Simulation summary

chalcopyrite BeN$_2$Si (space group I$\bar{4}$2d, tetragonal) was studied in HSE06 hybrid DFT, where its theoretical minimum vertical band gap equals 4.872 eV.

Within r2SCANh, Ag$_2$AlGaSSe$_3$ (space group P1, triclinic) is found to have a theoretical electronic band gap of 2.13 eV.

SnTe$_4$Zn$_2$ (space group I$\bar{4}$, tetragonal) was studied in DFT-LDA, where its mean atomic volume equals 30.2 Å³/atom.

Within GFN1-xTB (tight binding), SnSi3 (space group P-3m1) (+1.5% uniaxial strain along [0001]) is found to have a mean atomic volume of 24.3 Å³/atom.

Within HISS, Al$_{10}$TiW (space group P312, trigonal) is found to have a theoretical electronic band gap of 0.00 eV.

Within PBEsol+SOC, La$_4$SSe$_3$ (space group Pm$\bar{3}$m, cubic) (same cell size and shape as Y$_4$Se$_3$S) (remark: doubtful: the k-mesh, or the interpolation on it, may be too coarse) is found to have a D(E) averaged from about 0.2 eV below to about 0.2 eV above E$_F$ of 0.438 states/eV per atom.

Within r2SCAN meta-GGA, CaCsP (space group P4/nmm, tetragonal) (at 8 GPa) (remark: without LO-TO splitting) is found to have a highest optical phonon frequency at Γ of 315 cm⁻¹.

Within TPSS, PPtSr (space group P6$_3$/mmc, hexagonal) is found to have a mean atomic volume of 22.1 Å³/atom.